Calculated properties

According to r2SCAN, Si2SeO3 (C2) has a mean electron mass of 0.44 m_e.
According to r²SCAN+D4, Na4CsI5 (Immm) has a mean electron mass of 0.32 m_e.
According to SCAN, AlVO<sub>4</sub> (aluminium vanadate) (#216) has a mean electron mass of 3.44 m_e.
According to TASK, Zr<sub>2</sub>Lu<sub>2</sub>Se<sub>7</sub> (#227) has a mean electron mass of 0.37 m_e.
According to mTASK, BiNaSSe (#160) has a mean electron mass of 0.29 m_e.
According to LDA, ordered LiIn<sub>0.5</sub>Ga<sub>0.5</sub>Te<sub>2</sub> (#82) has a mean electron mass of 0.20 m_e.
At the r²SCAN+rVV10 level, TiSc<sub>2</sub>CaO<sub>6</sub> (#148) (remark: doubtful) shows a mean electron mass of 3.48 m_e.
At the HSE06+D3(BJ) level, Sn4S7Te (Pm) shows a mean electron mass of 0.44 m_e.
At the PBEsol level, ordered Mg<sub>0.75</sub>Zn<sub>0.25</sub>S<sub>0.75</sub>Te<sub>0.25</sub> (#160) shows a mean electron mass of 0.25 m_e.
According to r2SCAN, Co<sub>3</sub>KCs<sub>2</sub>Se<sub>6</sub> (#12) (remark: doubtful) has a mean electron mass of 0.43 m_e.
According to r2SCAN, SnZrSr<sub>2</sub>O<sub>6</sub> (#12) has a mean electron mass of 0.53 m_e.
At the HSE06 level, Ga<sub>5</sub>N<sub>4</sub>P (#44) shows a mean electron mass of 0.17 m_e.
At the optB88-vdW level, Hf2SnS3Se3 (P3m1) (remark: doubtful: the gap is so narrow that the bands may be inverted) shows a mean electron mass of 0.49 m_e.
At the AM05 level, La2NbAsO8 (I-4m2) shows a mean electron mass of 0.99 m_e.
According to GLLB-SC, Ba2Cd4P2SbAs (I4mm) has a mean electron mass of 0.19 m_e.
At the rVV10 level, ThAg<sub>2</sub>Br<sub>6</sub> (#162) shows a mean electron mass of 0.32 m_e.
At the HISS level, BeZn4S5 (I-4m2) shows a mean electron mass of 0.25 m_e.
According to HISS+SOC, ordered PbHf<sub>0.5</sub>Ti<sub>0.5</sub>O<sub>3</sub> (#44) has a mean electron mass of 0.41 m_e.
According to LDA, Li2BaSrP2 (Imm2) (remark: doubtful) has a mean electron mass of 0.41 m_e.
According to PBEsol+SOC, KAg3TiSe4 (P-43m) has a mean electron mass of 0.42 m_e.
At the r2SCAN level, CuScBaTe<sub>3</sub> (#63) shows a mean electron mass of 0.58 m_e.
At the LDA level, ZnAgRbSe<sub>2</sub> (#67) shows a mean electron mass of 0.22 m_e.
At the PBEsol+D3(BJ) level, Sn<sub>3</sub>S<sub>2</sub>Se<sub>4</sub> (#156) shows a mean electron mass of 0.35 m_e.
According to HISS, Al<sub>3</sub>Ga<sub>4</sub>N<sub>7</sub> (#160) has a mean electron mass of 0.30 m_e.
At the r2SCAN level, KInW2O8 (P-3m1) (remark: doubtful) shows a mean electron mass of 2.64 m_e.
At the r²SCAN+rVV10+SOC level, ordered Ba<sub>0.5</sub>Sr<sub>0.5</sub>PbBr<sub>4</sub> (#2) (remark: doubtful) shows a mean electron mass of 0.72 m_e.
At the PBEsol level, ScLu<sub>3</sub>N<sub>2</sub>O<sub>3</sub> (#8) shows a mean electron mass of 0.85 m_e.
At the TM level, ordered Ga<sub>0.625</sub>Al<sub>0.375</sub>Sb<sub>0.5</sub>As<sub>0.5</sub> (#38) shows a mean electron mass of 0.06 m_e.
At the rVV10 level, TeSePtS6 (Cm) shows a mean electron mass of 0.34 m_e.
According to PBEsol, BeCd<sub>4</sub>Te<sub>5</sub> (#160) has a mean electron mass of 0.08 m_e.
According to EV93, Na2SnCd2Te4 (C2/m) has a mean electron mass of 0.29 m_e.
At the LDA level, Hg<sub>2</sub>BeTeSe<sub>2</sub> (#36) (remark: doubtful: the gap is so narrow that the bands may be inverted) shows a mean electron mass of 0.03 m_e.